Simulation summary

amorphous In-Ga-Zn oxide (In:Ga:Zn = 2:1:2), In atom (bonded to 6 O at 2.05 to 2.48 Å), defect-free, quenched sample 7 by LAK on r2SCAN geometries (remark: such values missed their lab check, which had only other elements; a learned potential made the glass) -> ¹¹⁵In quadrupolar coupling constant C_Q -307 MHz